Calculations on gaseous Ni(CO)2(PMe3)⁺ (doublet, cation of: dicarbonyl(trimethylphosphine)nickel) with ωB97X-D3(BJ) yield a charge on the Ni atom from Hirshfeld population analysis (HPA) of 0.13 e, a min. signed Hirshfeld charge on one CO ligand of 0.18 e, a maximum Hirshfeld partial charge among the CO ligands of 0.21 e, a Hirshfeld charge on the trimethylphosphine ligand of 0.49 e, a Hirshfeld spin population ρ_spin(Ni) of 0.90 and a Hirshfeld spin population per carbonyl ligand (minimum value) of 0.02.

With HSE06 at r2SCAN's lattice, we obtain for a defect pair of carbon at the silicon position and carbon at the oxygen position in quartz (silica) (P3_221) (charge +2, C1 symmetry, local vibrational mode: the 2nd highest of 4, mainly a stretch of O-C) (remark: its lab check passed, but had no case like this) a ν_harm of 1636 cm-1.

With HSE06-D3(BJ)//r2SCAN+rVV10, we obtain for the reaction Hf* + 4 Cl* + 2 H2(g) → Hf vacancy + HfH2Cl2(g) + 2 HCl(g) at a top Hf atom (originally bonded to 4 O and 3 Cl) on chlorinated (-111)-oriented slab of monoclinic HfO2 with 9.2 × 10¹⁴ chlorine atoms per cm² (in-plane supercell area: 1.31 nm2) (remark: r2SCAN+rVV10 missed its lab check on which materials etch; includes the strain of a crowded layer; may include a rearrangement of the surface) an energy of the overall reaction per atom removed of 5.85 eV.

Calculations on the gas-phase reaction AlBr3 + H2O → AlBr2(OH) + HBr with ωB97M(2)//PBE0-D3(BJ) (remark: not checked against measurements; the saddle lies below the separated products; the reactants first form a complex; the barrier from the reactants' complex may be much higher) yield a single-step enthalpy barrier at 298 K from separated reactants of -8.7 kJ/mol.

Calculations on tantalum at the aluminum position in wurtzite aluminum nitride (P6_3mc) (defects of charge +2 at 1×10²⁰ cm⁻³, no scattering by free electrons or holes, mean over crystal directions) with r2SCAN + T-matrix and Boltzmann transport (remark: this method missed its lab check on dopants that give free carriers; the defect's scattering is probably a little low) yield a LTC at room temperature with the defect modelled solely by changes in interatomic force constants of 238 W/m-K.

With PBEsol (partly with r2SCAN force constants) + T-matrix and Boltzmann transport, we obtain for a sodium substitutional in cubic diamond (carbon) (charge state 0, 3 unpaired spins, defect concentration 1e20 cm⁻³) (remark: the same calculation in r2SCAN missed its lab check; leaves out scattering by the defect's spin or reorientation; from a small supercell, whose images affect the defect strongly; rough, as a distortion around the defect is nearly unstable) a k_L (T = 200 K) of 695 W/m-K, a k_L (T = 400 K) of 481 W/m-K and a k_L (T = 600 K) of 415 W/m-K.

With PBE0-D3(BJ)//ωB97X-D3(BJ), we obtain for the EI fragmentation pathway SiF + e⁻ → Si⁺ + F + 2e⁻ (gas phase) (remark: not checked against measurements) a thermochemical onset at 0 K of 14.14 eV.

With r2SCAN+rVV10, we obtain for the reaction HF(g) → HF(surface, split or whole) on anatase TiO2(101) with 5.2 HF per nm² adsorbed on the clean surface (in-plane supercell area: 1.16 nm2) (remark: not checked against measurements) an average reaction energy from zero to this coverage of -1.40 eV and a mean ΔE_rxn from 3.4 nm⁻² up to this coverage of -1.45 eV.

With rev-vdW-DF2, we obtain for a single Pt adatom on monolayer MoS2 (remark: the same calculation in r2SCAN+rVV10 missed its lab check on barriers) a ΔE_hop, easy direction of 0.589 eV.

With scalar-relativistic CCSD(T), we obtain for the O + Ga system (two neutral atoms in free space) (zero of energy at infinitely separated atoms, lowest electronic state obtained) (remark: not checked against measurements; less sure, as one determinant describes the pair poorly) a V(r = 0.3 Å) of 2040.9 eV.

With r2SCAN+rVV10//rev-vdW-DF2, we obtain for AlHCl2(a) → AlHCl(a) + Cl(a) on the Al-terminated (110) face of Al3Ta (remark: this method puts whole depositions too far uphill) a reaction energy at infinite separation of the adsorbed species of 0.65 eV.

With ωB97X-D3(BJ), we obtain for gaseous InH (name: indium monohydride) a vibrational zero-point energy of 0.093 eV and a harmonic wavenumber (ω_e) of 1502 cm-1.